Calculated properties

Pb4CoRu3La2 (P-4m2, tetragonal) was studied in vdW-DF3-opt2, where its volume equals 23 A^3/atom.
TiSnO3 (Amm2, orthorhombic) was studied in r2SCAN, where its volume equals 13 A^3/atom.
Zr2SrBaO6 (Amm2, orthorhombic) (-2% isotropic strain within the (100) plane) was studied in PBEsol, where its volume equals 14 A^3/atom.
Y4N2STe2 (C2/m, monoclinic) (-1.6% [001] uniaxial strain) was studied in PET-MAD-S 1.6 (machine-learned potential), where its volume equals 24 A^3/atom.
Within r2SCAN, CoRhRu (Pmm2, orthorhombic) is found to have a volume of 13 A^3/atom.
Within HISS, Pt2BaGe (P6_3/mmc, hexagonal) is found to have a volume of 23 A^3/atom.
Zn4CuLi3Pd4Ba4 (R3m, rhombohedral) was studied in HSE06, where its volume equals 25 A^3/atom.
Within r2SCAN, VMnLi4As3O12 (P1, triclinic) is found to have a volume of 12 A^3/atom.